r²SCAN predicts that NaZnP [P4/nmm] has an average Bader volume of Na of 9.7 Å³, an average Bader volume of Zn of 13.5 Å³ and an average Bader volume of P of 32.6 Å³.
r2SCAN+rVV10 gives Mn2CrTiTe6 [R3] an average Bader volume of Mn of 12.9 Å³, an average Bader volume of Cr of 12.6 Å³, an average Bader volume of Ti of 11.4 Å³ and an average Bader volume of Te of 35.0 Å³.
r²SCAN predicts that Ca₂Pt₂Ge [C2/c] has a ΔE_f of -1.0 eV atom⁻¹.
r²SCAN gives Ba2PO3N [Pnma] a theoretical lowest direct bandgap of 4.10 eV.
r2SCAN+rVV10 predicts that CH3O4PZn [R-3] has an electric field gradient (EFG) V_zz at zinc nuclei of 3.23 ×10²¹ V/m², a quadrupole asymmetry parameter for zinc of 0.58, a magnitude of the Zn quadrupole coupling constant of 9.53 MHz, a highest Zn NQR frequency of 2.70 MHz, an electric field gradient (EFG) V_zz at carbon nuclei of 4.31 ×10²¹ V/m² and a quadrupole asymmetry parameter for carbon of 0.18.
r²SCAN predicts that Y₂Ir₄Ga₃Al [P-4m2] has a ħω_p of 4.19 eV, a √⟨v_F²⟩ of 5.47 ×10⁵ m/s, a ρ·λ of 15.9 ×10⁻¹⁶ Ω m², a lowest free-carrier plasma energy of 3.57 eV, a highest plasma frequency ω_p in any direction of 4.47 eV and a resistivity scaling figure of merit ρλ for the best axis of 13.7 ×10⁻¹⁶ Ω m².
r²SCAN gives AgCu₂TeO₆ [C2/c] a theoretical lowest direct bandgap of 0.47 eV and a theoretical E_g^SOC of 0.45 eV.
r²SCAN predicts that HfRuSi₂ [Immm] has a total DOS at the Fermi energy calculated with SOC of 0.33 per eV per atom and a SOC-corrected cohesive energy of 6.13 eV atom⁻¹.
r²SCAN predicts that VMnFe [P3m1] has an optical absorption per unit volume of a small spherical particle in water between 400 and 700 nm of 10 μm²/μm³ and an optical absorption per unit volume of a small spherical particle in water between 700 and 1350 nm of 4.0 μm²/μm³.
r2SCAN shifted to the HSE06 gap gives Cs2PuO4 [I4/mmm] a theoretical absorption onset relative to the band gap of 1.07 eV, a direct absorption onset at α = 10 μm⁻¹ of 3.64 eV, a direct contribution to the absorption coefficient at 589 nm of 0.00 per μm and a maximum theoretical PV efficiency for a 0.5-micrometer-thick absorber (direct absorption only) of 0.7 %.
r²SCAN gives the Mössbauer hyperfine parameters of 99Ru in RuBiAsO [P4/nmm] a Ru isomer shift relative to Ru metal of -0.50 mm/s, an electric quadrupole interaction parameter eQV_zz for ruthenium of 0.43 mm/s, an electric field gradient (EFG) V_zz at ruthenium nuclei of 5.58 ×10²¹ V/m² and a quadrupole asymmetry parameter for ruthenium of 0.00.
r²SCAN gives Ba₂BiNbO₆ [R-3] an electric field gradient (EFG) V_zz at barium nuclei of 4.69 ×10²¹ V/m², a quadrupole asymmetry parameter for barium of 0.00, a magnitude of the Ba quadrupole coupling constant of 26.7 MHz, a highest Ba NQR frequency of 13.4 MHz, an electric field gradient (EFG) V_zz at bismuth nuclei of 0.62 ×10²¹ V/m² and a quadrupole asymmetry parameter for bismuth of 0.00.